Simulation summary

compound, symmetry, system, theory, result, observed
InLiZnS2 (indium lithium zinc sulfide), I-4m2, -, PET-OMat-S (machine-learned potential), volume per atom 20.9 Å³ per atom, -
Sn4S5Se2Te, Cm, +1.5% biaxial strain in the (001) plane, DFT-LDA, density of states N(E) averaged over approximately EF ± 0.4 eV 0.149 states/eV per atom; energy relative to the unstrained structure 2.849 meV/atom; average in-plane stress (tensile positive) 1.277 GPa, -
ThCr2Si2-type SrPd2Sb2, -, -0.75% biaxial strain in the (001) plane, GGA-PBEsol, cell length a 4.579 angstrom; cell length c 10.97 angstrom; density 7.850 g/cm³; average nearest-neighbour interatomic distance 2.818 angstrom; shortest bond length from Sr to its first coordination sphere 3.543 angstrom; largest Sr–ligand distance in the first coordination shell 4.051 angstrom, "unstrained SrPd2Sb2 (high-temperature form, ThCr2Si2 type, I4/mmm): a = 4.588, c = 10.737 Å"
GaAlAsP, Cm, -1.5% uniaxial strain along [100], GFN1-xTB (tight binding), volume per atom 22.1 Å³ per atom, -
chromic iodide, -, 2D slab, GGA-PBEsol, magnetic moment 0.75 Bohr magnetons per atom, -
ZB gallium monoarsenide, -, -1% uniaxial strain along [001], HSE06@PBE, theoretical minimum direct energy gap 0.755 eV, unstrained GaAs (F-43m): band gap = 1.42 eV (300 K)
V4C3N, Pm-3m, -, PET-OMat-S (machine-learned potential), G_Hill 196.4 GPa; Young's modulus E in the Hill approximation 478.2 GPa; C11 586.5 GPa; C12 129.5 GPa; C44 177.6 GPa, -
PbSiC2, P3m1, -2% biaxial strain in the (0001) plane, DFT-LDA, volume per atom 12.9 Å³ per atom, -